Q: What does r²SCAN ΔSCF on r²SCAN+rVV10 geometries give for a surface Mg atom (bonded to 5 O, and to Cl of the adsorbate; level with the adsorbate-free surface's top heavy atom) beside intact adsorbed SiMe3Cl on bare (100) face of MgO (adsorbed at a surface density of 0.71 × 10¹⁴ per cm²) (remark: its lab check passed, but had no case like this; its calibration, in a metal, may not carry over; at best metastable, as a reacted form is lower)?
A: The Mg 2p3/2 XPS peak position on a binding-energy scale zeroed at the adsorbate-free surface's vacuum level and calibrated with one measured line is 53.75 eV.